According to PBEsol+DMFT, Co2GaV in P4/mmm, #123 has a largest lasting moment of a d shell in the paramagnet of 0.563 μB, a largest instantaneous moment of a d shell of 1.915 μB and a mass enhancement of the quasiparticles of 1.796.
According to PBEsol+DMFT, AlCoNbNi in F-43m, #216 has a largest lasting moment of a d shell in the paramagnet of 0.485 μB, a largest instantaneous moment of a d shell of 1.721 μB and a mass enhancement of the quasiparticles of 1.577.
At the PBEsol+DMFT level, CrZrWN3 in P3m1 shows a largest lasting moment of a d shell in the paramagnet of 0.902 μB, a largest instantaneous moment of a d shell of 2.118 μB and a mass enhancement of the quasiparticles of 1.806.
At the PBEsol+DMFT level, CaIO6Rh in P312, #149 shows a largest lasting moment of a d shell in the paramagnet of 0.000 μB and a largest instantaneous moment of a d shell of 1.046 μB.
At the PBEsol+DMFT level, CdNbAu2 in P4/mmm shows a largest lasting moment of a d shell in the paramagnet of 0.173 μB, a largest instantaneous moment of a d shell of 1.778 μB and a mass enhancement of the quasiparticles of 1.105.
At the PBEsol+DMFT level, Ba2CaO6Ru in I4/m, #87 (remark: not the ground state) shows a largest lasting moment of a d shell in the paramagnet of 1.390 μB, a largest instantaneous moment of a d shell of 2.078 μB and a mass enhancement of the quasiparticles of 2.170.
At the PBEsol+DMFT level, CuNiSb2 in P-3m1, #164 shows a largest lasting moment of a d shell in the paramagnet of 0.044 μB, a largest instantaneous moment of a d shell of 0.958 μB and a mass enhancement of the quasiparticles of 1.093.
At the PBEsol+DMFT level, AgRh2Sc3 in P4/mmm, #123 shows a largest lasting moment of a d shell in the paramagnet of 0.032 μB, a largest instantaneous moment of a d shell of 1.188 μB and a mass enhancement of the quasiparticles of 1.028.
At the PBEsol+DMFT level, TaCr2N in Cmmm shows a largest lasting moment of a d shell in the paramagnet of 0.368 μB, a largest instantaneous moment of a d shell of 2.038 μB and a mass enhancement of the quasiparticles of 1.370.
At the PBEsol+DMFT level, Ga2OTi6 in Fm-3m, #225 shows a largest lasting moment of a d shell in the paramagnet of 0.115 μB and a largest instantaneous moment of a d shell of 1.641 μB.
At the PBEsol+DMFT level, Ni3Rh in Pm-3m, #221 shows a largest lasting moment of a d shell in the paramagnet of 0.264 μB, a largest instantaneous moment of a d shell of 1.228 μB and a mass enhancement of the quasiparticles of 1.817.
According to PBEsol+DMFT, CdMn2O4Zn in I-42m, #121 (on the lattice of Mg2CdZnO4) has a largest lasting moment of a d shell in the paramagnet of 4.786 μB and a largest instantaneous moment of a d shell of 4.808 μB.
According to PBEsol+DMFT, SrCo2In2 in I4/mmm (on the lattice of SrIr2In2) has a largest lasting moment of a d shell in the paramagnet of 0.815 μB, a largest instantaneous moment of a d shell of 1.569 μB and a mass enhancement of the quasiparticles of 2.262.
At the PBEsol+DMFT level, TiS2 in P42/mnm shows a largest lasting moment of a d shell in the paramagnet of 0.045 μB and a largest instantaneous moment of a d shell of 1.462 μB.
At the PBEsol+DMFT level, AlMgNiPd in I4/mmm, #139 shows a largest lasting moment of a d shell in the paramagnet of 0.070 μB, a largest instantaneous moment of a d shell of 0.898 μB and a mass enhancement of the quasiparticles of 1.140.
At the PBEsol+DMFT level, full-Heusler AlFe2Ta in Fm-3m, #225 (+2.4% biaxial strain in the (110) plane) shows a largest lasting moment of a d shell in the paramagnet of 0.058 μB and a largest instantaneous moment of a d shell of 1.642 μB.